Simulation summary

Q: What does r2SCAN with HSE06 band edges give for the Pd$_{\mathrm{Zr}}$ defect in ordered Hf$_{0.5}$Zr$_{0.5}$O$_2$ in Cmmm (remark: a charge may not be stable; such peaks were too low in GaN)?
A: The free-to-bound emission peak (radiative electron capture, initial q = -1) is 1.46 eV.

Q: What does r2SCAN with HSE06 band edges give for the W$_{\mathrm{Sr}}$ defect in Aurivillius-phase Ta$_2$Bi$_2$SrO$_9$ in Cmc2$_1$ (remark: such peaks were too low in GaN)?
A: The PL peak position for radiative hole capture by the +3 charge state is 1.43 eV.

Q: What does r2SCAN with HSE06 band edges give for Ag on Hf's site in HfO2 in P42/nmc (remark: such peaks were too low in GaN)?
A: The free-to-bound emission peak (radiative electron capture, initial q = -2) is 2.62 eV.

Task: estimate the r2SCAN with HSE06 band edges + a polaron self-interaction correction result for the Ca$_{\mathrm{Sc}}$ defect in bixbyite Sc$_2$O$_3$ (Wyckoff 8a site, 6-fold coordinated by O, mean neighbour distance 2.12 Å) (remark: a charge may not be stable; such peaks were too low in GaN; this method missed its lab check on levels).
Answer: free-to-bound emission peak (radiative electron capture, initial q = 0) 3.75 eV